Simulation summary

Q: What does HSE06-D3(BJ)//r2SCAN+rVV10 give for the reaction Co(C5H5)* + H2 → CoH* + CpH on methylated amorphous SiO2 (a model of SiOCH), with 2.8 Si-CH3 and 1.4 OH per nm², carrying the product of O-H* + CoCp2 → O-Co(C5H5)* + CpH (1.45 nm² cell) (remark: not checked against measurements; a spin crossing wasn't calculated; one patch of a glass that a learned potential made; the precursor's own reaction is doubtful; the slab may have a lower form)?
A: The surface reaction barrier starting from the adsorbed state is 0.91 eV and the ΔE$_{TS}$ (vs. separated reactants) is 1.09 eV.

Task: estimate the transition-state theory on r2SCAN+rVV10 result for tris(cyclopentadienyl)lanthanum adsorbed on a full inhibitor layer of aniline (bound by aniline → C6H6N* + ½ H2; 4.5 per nm²), less one molecule per cell, on clean TiN (100) facet (lateral cell area: 1.78 nm²) (remark: not checked against measurements; with estimated vibrations).
Answer: Arrhenius parameter E$_a$ of molecular desorption at 250 °C 0.85 eV, base-10 logarithm of the Arrhenius A factor for non-dissociative desorption in s⁻¹ at 250 °C 17.6, log10 of the first-order rate constant for molecular desorption in s⁻¹ at 150 °C 7.4, log10 of the first-order rate constant for molecular desorption in s⁻¹ at 250 °C 9.4 and log10 of the first-order rate constant for molecular desorption in s⁻¹ at 350 °C 10.7

Q: What does transition-state theory on rev-vdW-DF2//r2SCAN+rVV10 give for the reaction Hf(NMe2)4 → C8H23HfN4* + H* (by C-H scission; Hf(NMe2)4 = tetrakis(dimethylamido)hafnium) at a full inhibitor layer of diethyl disulfide (bound by Et2S2 → 2 C2H5S*; 2.7 per nm²), less one molecule per cell, on bare (110) face of tungsten (in-plane cell area 1.48 nm², pressure of the gas 10 Pa) (remark: not checked against measurements; an unconfirmed saddle; assumes that the H is carried off; with estimated vibrations)?
A: The log10 of net reaction events per site per second at 150 °C, disregarding competing reactions is -4.4, the log10 of net reaction events per site per second at 250 °C, disregarding competing reactions is -4.9 and the log10 of net reaction events per site per second at 350 °C, disregarding competing reactions is -5.2.

Task: estimate the r2SCAN+rVV10 result for the reaction [C2H5O]* + Hf(NEtMe)4 → NEtMe* + [C2H5O]Hf(NEtMe)3 (Hf(NEtMe)4 = tetrakis(ethylmethylamido)hafnium) at a full inhibitor layer of ethanol (bound by EtOH + OH* → C2H5O* + H2O; 5.9 per nm²), less one molecule per cell, on amorphous HfO$_2$ with 6.7 OH/nm² (lateral cell area: 1.19 nm²) (remark: not checked against measurements; from a constrained structure, not a true saddle; one patch of a glass that a learned potential made).
Answer: ΔE$_{TS}$ (vs. separated reactants) 1.04 eV